Calculated properties

| formula | case | functional | remark | net Cu growth per cycle at 200 °C [atoms/nm²] | net Cu growth per cycle at 300 °C [atoms/nm²] | net Cu growth per cycle at 400 °C [atoms/nm²] |
|---|---|---|---|---|---|---|
| thermal ALD of Cu on Cu(111) from [Cu(Me-amd)]2, then HI, then H2 | doses: 10 Pa for 2 s then 100 Pa for 10 s then 100 Pa for 10 s, with 5 s purges, Me-amd: N,N'-dimethylacetamidinate | a mean-field microkinetic model on optB88-vdW//rev-vdW-DF2 (worse than guessing on published processes) | this model missed its lab check; the precursor already loosens a ligand as it lands; the model has no sink for the precursor's carbon, so any that stays limits growth; unlimited, CVD-like growth from an endless supply of gas | 39 | 6000 | 170000 |